Calculated properties

With PBEsol, we obtain for K4ZnAsP in R3m, #160 (-1.5% uniaxial strain along [11-20]) a volume of 34 Å³ per atom.
Calculations on WMo in Imma, #74 (-1.2% uniaxial strain along [010]) with EAM (force field) yield a volume of 16 Å³ per atom.
With PBE, we obtain for TaVO5 in P2_1/m, #11 (-1.2% biaxial strain in the (001) plane) a hole mass (harmonic mean over directions) of 2.537 m_e, an energy relative to the unstrained cell of 2.273 meV/atom and a mean in-plane stress, positive in tension of -2.400 GPa.
With LAK, we obtain for Hf2ZrSiO8 in Cmmm, #65 a theoretical band gap of 3.2 eV.